DFT results

1. In3AlP3As in Aem2, +0.5% uniaxial strain along [010]: SevenNet-0 (machine-learned potential) ΔE vs. the undeformed cell 0.146 meV per atom, uniaxial stress (tension positive) 0.360 GPa
2. Mn5Pt2Pd3 in P2/m, +1.2% biaxial strain in the (010) plane: SevenNet-0 (machine-learned potential) ΔE vs. the undeformed cell 1.528 meV per atom, mean in-plane normal stress in the tension-positive convention 1.453 GPa
3. Cd3Hg3Zn2Se8 in Cmm2, no. 35, under biaxial strain of +1.6% in the (001) plane: r²SCAN ΔE vs. the undeformed cell 2.034 meV per atom, mean in-plane normal stress in the tension-positive convention 0.735 GPa
4. Sn5Ge6Si3 in R3m, no. 160, under biaxial strain of -0.5% in the (0001) plane: GFN1-xTB (tight binding) ΔE vs. the undeformed cell 0.406 meV per atom, mean in-plane normal stress in the tension-positive convention -0.524 GPa